monoclinic IrLi4O6Tc (C2, no. 5) by DFT (r2SCAN) → volume 8.9 Å³/atom
TlNpSbO6 (Imma) by DFT (r2SCAN) → volume 17.0 Å³/atom
tetragonal Sn3Y (I4/mmm, no. 139) by DFT (r2SCAN) → volume 26.2 Å³/atom
Hf3Ni2CuZn3 (P-62m) by DFT (r2SCAN) → volume 15.2 Å³/atom
orthorhombic B2GeRh5 (Immm, no. 71) by DFT (r2SCAN) → volume 12.4 Å³/atom
monoclinic ordered CaSe0.25S0.75 (P2/c, no. 13) by DFT (r2SCAN) → volume 23.8 Å³/atom
ZrNiPtIn (F-43m) by DFT (r2SCAN) → volume 16.9 Å³/atom
triclinic Fr2O7S2 (P-1, no. 2) by DFT (r2SCAN) → volume 20.4 Å³/atom
orthorhombic AgLiTe2Tl2 (Ibam, no. 72) by r2SCAN+rVV10 → volume 28.5 Å³/atom
orthorhombic Ce3Pb4Sn3 (Cmmm, no. 65) by DFT (r2SCAN) → volume 29.0 Å³/atom
orthorhombic AlSe3Y (Ama2, no. 40) by r2SCAN+rVV10 → volume 28.8 Å³/atom
orthorhombic In3O2Sr7 (Cmmm, no. 65) by DFT (r2SCAN) → volume 28.6 Å³/atom